Calculated properties

According to r²SCAN, an In atom (bonded to 5 O; to 6 O without the defect; 2.39 Å from the defect) at an O vacancy (charge 0; the missing O was bonded to 3 In and 1 Ga; nearest metals In at 1.5 Å, In at 2.1 Å, In at 2.4 Å, Ga at 2.8 Å and In at 3.7 Å) in amorphous InGaZnO4 (cooled at 270 K/ps) (remark: such values missed their lab check, which had only other elements; a learned potential made the glass) has a quadrupole coupling C_Q of ¹¹⁵In of -205 MHz and a field-gradient asymmetry η of 0.61.